Computed values

crystal & symmetry & method & volumetric mass density [g/cm3] & energy relative to competing phases [meV per atom] & cohesive energy per atom [eV per atom] \\
\hline
orthorhombic Na4TiTeSe3 & Pnma, #62 & r2SCAN+rVV10 & 3.23 & 56 & 3.44 \\